Calculated properties

| Formula | Space group | Case | experiment | Functional | Remark | Result |
|---|---|---|---|---|---|---|
| hexagonal Hf3Zr3CoBi2 | P-62m, No. 189 | - | - | r2SCAN meta-GGA | - | formation enthalpy -0.39 eV atom⁻¹ |
| Sn2H7N3O2 | P-1 | - | - | HSE06+D3(BJ) | - | formation enthalpy -0.03 eV atom⁻¹ |
| Y3Pd2Al7 | R-3m | - | - | PET-MAD-S 1.6 (machine-learned potential) | - | min. optical phonon freq. at Γ (imag. as negative) 103.3 cm-1 |
| Ni5GaP | P4/mmm | +1.6% biaxial strain in the (100) plane | - | DFT (PBEsol) | - | electronic density of states near the Fermi level (within about 0.2 eV) 0.188 states/eV per atom; ΔE vs. the undeformed cell 5.276 meV atom⁻¹; mean biaxial stress (tension positive) 4.559 GPa |
| orthorhombic Y2PbSi | Amm2, No. 38 | - | - | DFT (PBEsol) | without LO-TO splitting | ω_max(Γ) 265 cm-1 |
| rhombohedral WMn3Te8 | R-3m, No. 166 | - | - | BEEF-vdW | - | net magnetization 0.80 Bohr magnetons per atom |
| tetragonal Mg2TiO4 | I4/mmm, No. 139 | - | - | TASK | - | calculated lowest direct bandgap 2.942 eV |
| hexagonal KIBr2 | P6_3/mmc, No. 194 | - | - | DFT (PBEsol) | - | V/N 48.1 Å^3/atom |
| tetragonal Ga8P7Sb | I-42m, No. 121 | +0.8% biaxial strain in the (001) plane | - | GFN1-xTB (tight binding) | - | V/N 23.4 Å^3/atom |
| trigonal TaVSi3C5 | P3m1, No. 156 | - | - | PET-OMat-S (machine-learned potential) | - | GH 67.76 GPa; modulus of elasticity (Hill average) 182.3 GPa; c11 352.0 GPa; c12 95.86 GPa; c13 124.6 GPa; c33 376.4 GPa |
| hexagonal Nb4InAlC2 | P-6m2, No. 187 | - | - | SOGGA | - | formation enthalpy -0.56 eV atom⁻¹ |
| tetragonal Ta3Pd2 | I4/mmm, No. 139 | -1.5% biaxial strain in the (100) plane | - | EAM (force field) | - | ΔE vs. the undeformed cell 3.045 meV atom⁻¹; mean biaxial stress (tension positive) -1.879 GPa |
| orthorhombic HfIrSi | Pnma, No. 62 | - | band gap = 0 eV (C37 (Co2Si type), a metal, no gap) | rSCAN | - | calculated bandgap 0.00 eV |
| rhombohedral CGa4Cl6O | R3m, No. 160 | - | - | HSE06+D3 | - | electron effective mass 0.98 m0 |
| monoclinic Cs2BaSn2Te4 | C2/m, No. 12 | - | - | DFT (PBEsol) | - | V/N 40.7 Å^3/atom |
| Mg2HfZrRh2Ga2 | P-4m2 | P-4m2 order with 67% unlike pairs | - | r2SCAN meta-GGA | - | electronic density of states near the Fermi level (within about 0.4 eV) 0.504 states/eV per atom; relative energy vs. the P-4m2 ordering with 100% heteroatomic pairs 49.62 meV atom⁻¹ |